When a neutral cesium vacancy in CsO3P (Pnma) (40-atom host supercell, chemical potentials taken from the elemental phases) is calculated with HSE06 (remark: doubtful: it includes the strain energy of another functional's geometry), the defect formation enthalpy ΔH_f is 6.25 eV.
We ran mTASK on selenium substituting for phosphorus in AsHgP (R3m) (on 1 of 16 sublattice sites) (remark: doubtful: a missing or small moment may come from starting with too little spin, or none) and found that its computed gap between the highest occupied and lowest unoccupied levels is 0.000 eV.
When InPdSr(10-10) (P-62m) (thickness t = 13.0 Å) is calculated with r2SCAN+D3(BJ)-ATM, the surface energy is 0.94 J m⁻².
When Ag substituting for Mn in MnZn2WO6 (R3) (1 in 4) is calculated with PBEsol (remark: not the ground state), the computed largest E_g near the Fermi energy is 0.726 eV and the computed gap between the highest occupied and lowest unoccupied levels is 0.000 eV.
We ran HSE03 on a freestanding sheet of GdTe3 (Cmcm) (1L nanosheet) (remark: doubtful: this k-mesh is coarse for a metal) and found that its workfunction is 5.04 eV.
We ran HSE06 on Fe6Ge2Si(10-10) (P-62m) (thickness t = 22.3 Å) and found that its electronic density of states near the Fermi level (within about 0.2 eV) is 0.332 states/eV per atom, its spin polarization P close to the Fermi level is -19.97 % and its maximum local spin moment is 3.029 μB.
We ran r2SCAN on CoCu4Ni(11-20) (P3m1) (thickness t = 3.7 Å) and found that its workfunction is 4.39 eV.
When Ga substituting for Zn in Cu2ZnSiS4 (Pmn21) (1 in 4) is calculated with HSE06, the ΔE_sub is 1.69 eV.
We ran PBEsol on Al2Hf3(100) (P42/mnm) (thickness t = 15.0 Å) and found that its workfunction is 3.82 eV.
We ran BEEF-vdW on a film, in (010) orientation, of FePd5 (~11 Å thick, outermost Pd replaced by Pt) and found that its computed E_g is 0.00 eV.
We ran r2SCAN+D3(BJ) on Hf6NO (R-3) and found that its electronic density of states near the Fermi level (within about 0.2 eV) is 0.407 states/eV per atom.
When Al2C2Ti3W (P3m1) is calculated with HSE06, the electronic density of states near the Fermi level (within about 0.2 eV) is 0.247 states/eV per atom.
When the (100) surface of Li2HgSiSe4 (I-42m) (11.4 Å film) is calculated with PBEsol, the conduction band minimum below the vacuum level is 3.75 eV.
When ordered La4AlSbSe0.5S1.5 (C2/m) is calculated with r2SCAN, the average distance d_avg from Se to the 6 nearest atoms is 3.097 angstrom and the average distance d_avg from S to the 6 nearest atoms is 3.043 angstrom.
When AgGaS4Zn2(100) (I-42m) (thickness t = 8.2 Å) is calculated with PBEsol, the conduction band minimum below the vacuum level is 4.58 eV.
We ran PBEsol on Cu3LiTe4Zr (P-43m) and found that its median photon energy hν for optical transitions is 3.695 eV.
We ran MS0 on ClPrTe (P4/nmm) and found that its maximum local spin moment is 1.956 μB.
We ran rev-vdW-DF2 on TiTaC2 (P4/mmm) (remark: doubtful) and found that its electronic density of states near the Fermi level (within about 0.4 eV) is 0.270 states/eV per atom.
We ran r2SCAN on zirconium substituting for hafnium (site 3 of 4) in ordered HfTa0.25Nb0.75N2 (Pm) (on 1 of 8 sublattice sites) and found that its ΔE_sub is -0.05 eV.
We ran PBEsol on CoIrSiTi(110) (F-43m) (thickness t = 6.3 Å) (remark: not the ground state) and found that its electronic density of states near the Fermi level (within about 0.2 eV) is 0.610 states/eV per atom, its spin polarization P close to the Fermi level is 0.74 % and its maximum local spin moment is 0.493 μB.
When a neutral molybdenum-on-hafnium antisite in HfIrMoZr (F-43m) (calculated in a cell of 32 atoms) is calculated with r2SCAN+SOC, the electronic density of states near the Fermi level (within about 0.4 eV) is 0.667 states/eV per atom.
We ran SOGGA11 on lead substituting for scandium in thortveitite-type Ge2O7Sc2 (on 1 of 6 sublattice sites) (remark: doubtful: it includes the strain energy of another functional's geometry) and found that its ΔE_sub is 7.02 eV.
When Ta6Al7 (R-3m) is calculated with SevenNet-l3i5 (machine-learned potential), the volume per atom is 16.5 Å3/atom.
When NiRh5S8 (I-4m2) is calculated with PBEsol, the electronic density of states near the Fermi level (within about 0.4 eV) is 0.540 states/eV per atom.
We ran r2SCAN on a neutral Si interstitial in Ge2Si5C5 (P3m1) (48-atom cell) and found that its electronic density of states near the Fermi level (within about 0.4 eV) is 0.092 states/eV per atom.
We ran optB88-vdW on Al3Nb2Ru(10-10) (P63/mmc) (thickness t = 13.4 Å) (remark: doubtful: it includes the strain energy of another functional's geometry) and found that its surface energy is 1.89 J m⁻².
When a freestanding sheet of Pt3S4SeTe (R3) (1L nanosheet) is calculated with rVV10, the computed E_g is 1.39 eV.
When a sheet of HfS2 (R-3m) (1 layer) is calculated with r2SCAN+D3(BJ), the electron effective mass m* is 0.45 m_0.
When chromium substituting for vanadium in Nb3S6V (P6322) (on 1 of 4 sublattice sites) is calculated with HSE12, the net spin magnetisation per cell is 9.008 μB and the maximum local spin moment is 2.909 μB.
When As2Sr3(0001) (P-3m1) (thickness t = 20.2 Å) is calculated with HSE06, the ionization energy is 3.27 eV.
We ran HISS on CuPt2Sc4Zn(11-20) (R-3m) (thickness t = 6.9 Å) and found that its computed E_g is 0.00 eV.
When Cd2F5K(100) (Immm) (thickness t = 5.2 Å) is calculated with HSE06, the computed direct band gap is 4.813 eV.